Computed values

Formula; Symmetry; Case; Theory; Remark; Result
bare (111) face of platinum; -; reaction pyridine → C5H4N* + H* (by C-H scission), 1.07 nm² cell; r²SCAN+rVV10; its electronic state is in doubt; "dTS(C–H) of the bond cleaved in the reaction 1.29 Å; lower bound on the imaginary frequency of the transition state 264 cm-1; zero-point energy correction to the transition-state energy relative to the separated reactants -0.14 eV"
the reaction SiFI3* → SiI3* + F* on Si-terminated C49-TiSi2(021) (axes a < c < b); -; -; harmonic transition-state theory on rev-vdW-DF2; "this method missed its lab check on barriers; the surface itself rearranges; an adsorbate has partly split; the path may rise further; only an estimate, as no saddle converged"; log10 kb (s⁻¹ per site, unit coverages) at 300 °C 4.3
reaction AlH3(PH3)(g) → AlH3(g) + PH3(g); -; -; PBE0-D3(BJ)//ωB97X-D3(BJ); not checked against measurements; bond cleavage energy at 0 K 0.66 eV
adlayer of NH3 on Al-terminated γ-TiAl(110); -; 1.37 nm² cell; optB88-vdW//rev-vdW-DF2; not checked against measurements; "average chemisorption or physisorption energy per adsorbate at 0.7 per nm², negative if bound -0.88 eV; average chemisorption or physisorption energy per adsorbate at 2.9 per nm², negative if bound -0.73 eV; average chemisorption or physisorption energy per adsorbate at 4.4 per nm², negative if bound -0.61 eV; average chemisorption or physisorption energy per adsorbate at 5.8 per nm², negative if bound -0.52 eV"
6-atom Ag cluster on CH3-terminated Si(111), with one CH3 per top-layer Si atom; -; unreacted with the surface; r²SCAN+rVV10; "this method missed its lab check; may include a change of the surface itself"; energy of the heaped or upright form less the flat-lying form 0.06 eV
amorphous In-Zn-O with In:Zn = 2:1; -; In atom (bonded to 6 O at 2.13 to 2.36 Å), defect-free, quenched sample 2; HSE06 on r²SCAN geometries; "such values missed their lab check, which had only other elements; a learned potential made the glass"; C_Q(¹¹⁵In) -220 MHz
the gas-phase dissociation nBuSH⁺ → CH3CH2CH2CHSH + H⁺; -; parent molecule: 1-butanethiol; ωB97M-V//ωB97X-D3(BJ); not checked against measurements; dissociation energy at 0 K 8.45 eV
amorphous In-Ga-Zn-O (In:Ga:Zn = 2:1:2); -; "O atom (bonded to 2 Ga and 2 Zn; 3.02 Å from the defect) at an O vacancy (charge 0; the missing O was bonded to 3 In and 1 Ga; nearest metals Ga at 1.6 Å, In at 1.9 Å, In at 2.4 Å, In at 2.4 Å and Ga at 3.5 Å)"; r²SCAN; "not checked against measurements; a learned potential made the glass; with the core hole its sign may differ"; "initial-state ΔBE(O 1s) vs. the O mean in the defect-free film 0.36 eV; initial-state O 1s core-level binding energy shift relative to the same atom in the defect-free structure -0.08 eV"
L12 Al3Sc Σ5 (310)[001] STGB containing Ti substituted for Al; -; 0.95 solute atoms per nm²; r²SCAN; the functionals differ on the solute's moment; titanium solute magnetic moment 0.53 μ_B
amorphous InGaZnO4 (a-InGaZnO4); -; "O atom (bonded to 1 In, 1 Ga and 2 Zn; 3.97 Å from the defect) at an O vacancy (charge +2; the missing O was bonded to 2 Ga and 1 Zn; nearest metals Ga at 2.1 Å, Zn at 2.2 Å, Ga at 2.6 Å, Zn at 3.0 Å and In at 3.2 Å)"; r²SCAN; "such values missed their lab check; a learned potential made the glass"; "¹⁷O C_Q -2.96 MHz; asymmetry parameter η of the electric field gradient tensor 0.33"
the gas-phase dissociation HfH3⁻ → HfH2⁻ + H; -; -; ωB97M-V//ωB97X-D3(BJ); "not checked against measurements; a ground state's spin is unsure"; dissociation energy at 0 K 3.05 eV
4H-SiC; P6_3mc, No. 186; V_{C}-V_{Si}, 4H polytype, charge +1, spin 3/2, on the hexagonal site of C and the hexagonal site of Si, about C3v symmetry, nucleus: C with 4 Si at 1.88 to 1.89 Å, 2.91 Å from the atom with the most spin, mean of 6 alike; PBEsol on HSE06 geometries; "a state with opposed spins is lower; not HSE06's ground state; not a gapped ground state in this method"; "isotropic HFCC for ¹³C 5.80 MHz; anisotropic ¹³C HFC A_aniso (A∥ = A_iso + 2A_aniso) 1.79 MHz; Voronoi spin population of the atom 0.051 electrons"